Computed values

1. Y2Fe2In [Cmmm]: PBEsol average DOS within approximately ±0.4 eV of the Fermi level 0.951 states/eV per atom
2. VCrB2 [C2/m], periodic 2/2 multilayer: r2SCAN average DOS within approximately ±0.4 eV of the Fermi level 0.533 states/eV per atom
3. Ni2Pd2Si [Cmmm], periodic 1/1 multilayer: PBEsol average DOS within approximately ±0.4 eV of the Fermi level 0.771 states/eV per atom
4. Pt2AgGa [P4/mmm]: PBEsol average DOS within approximately ±0.4 eV of the Fermi level 0.246 states/eV per atom
5. Pt2Cu3Ag3 [R-3m], 1 + 1 superlattice: r2SCAN average DOS within approximately ±0.4 eV of the Fermi level 0.344 states/eV per atom
6. Cu6TiIn [P2_1/m], periodic 2/2 multilayer: r2SCAN+SOC average DOS within approximately ±0.4 eV of the Fermi level 0.383 states/eV per atom
7. Ta2Al3 [C2/m]: PBEsol average DOS within approximately ±0.4 eV of the Fermi level 0.439 states/eV per atom
8. VCrW6 [Pmmm], periodic 1/1 multilayer: r2SCAN average DOS within approximately ±0.4 eV of the Fermi level 0.440 states/eV per atom
9. CuIrAl10 [Pmmm], periodic 1/1 multilayer: PBEsol average DOS within approximately ±0.4 eV of the Fermi level 0.340 states/eV per atom
10. Ti2ZnCdMg4 [P4/mmm], periodic 2/2 multilayer: LDA average DOS within approximately ±0.4 eV of the Fermi level 0.890 states/eV per atom
11. MnSnNi6 [P4/mmm], 1 + 1 superlattice: WC average DOS within approximately ±0.4 eV of the Fermi level 1.008 states/eV per atom, spin polarisation near the Fermi level 6.00 %, largest on-site spin moment 3.156 μB
12. TiNi2Pt2 [P2/m], periodic 1/1 multilayer: HSE06 average DOS within approximately ±0.4 eV of the Fermi level 0.421 states/eV per atom, spin polarisation near the Fermi level -9.67 %, largest on-site spin moment 1.428 μB
13. Lu2NbVCo8 [P-4m2], 1 + 1 superlattice: WC average DOS within approximately ±0.4 eV of the Fermi level 1.407 states/eV per atom, spin polarisation near the Fermi level -21.98 %, largest on-site spin moment 0.893 μB
14. Ir2CoNi [I-4m2]: MS1 average DOS within approximately ±0.4 eV of the Fermi level 1.139 states/eV per atom
15. cobalt monosilicide (CoSi) [Pnma]: r2SCAN average DOS within approximately ±0.4 eV of the Fermi level 0.466 states/eV per atom
16. CoSnPb [P4/nbm], 2 + 2 superlattice: PBEsol average DOS within approximately ±0.4 eV of the Fermi level 0.743 states/eV per atom
17. InGaAl2Sb2As2 [P2], periodic 1/1 multilayer: OFR2 average DOS within approximately ±0.4 eV of the Fermi level 0.360 states/eV per atom
18. PtZnO2 [R-3m]: r2SCAN average DOS within approximately ±0.4 eV of the Fermi level 0.611 states/eV per atom
19. HfV3 [P4/nmm]: MN15-L average DOS within approximately ±0.4 eV of the Fermi level 1.415 states/eV per atom
20. CdHgSn2Se2 [Pmma], periodic 2/2 multilayer: PBEsol (remark: doubtful) average DOS within approximately ±0.4 eV of the Fermi level 0.170 states/eV per atom
21. Nd2InTl [P4/mmm]: PBEsol+U average DOS within approximately ±0.4 eV of the Fermi level 0.765 states/eV per atom, spin polarisation near the Fermi level 13.12 %, largest on-site spin moment 3.877 μB
22. TaMoCr2C2 [Pm]: r2SCAN+rVV10 average DOS within approximately ±0.4 eV of the Fermi level 0.717 states/eV per atom
23. Ba2PtCuBiSb [P-6m2], periodic 1/1 multilayer: rSCAN average DOS within approximately ±0.4 eV of the Fermi level 0.421 states/eV per atom
24. Hf2Sc4CuAu [Pmmm], 1 + 1 superlattice: PBEsol average DOS within approximately ±0.4 eV of the Fermi level 1.109 states/eV per atom